Simulation summary

Compound; Symmetry; Functional; Unscreened plasma energy of free electrons [eV]; Least unscreened plasma energy over polarisations [eV]; Lowest plasmon [eV]; Plasmonic quality −ε1/ε2 at 633 nm; Sunlight absorbed by an opaque piece [%]; Daylight through a 10 nm film [%]
tetragonal Co₄EuCeSi₄; P4/mmm, no. 123; r²SCAN; 3.34; 3.07; 16.79; 0.07; 47; 35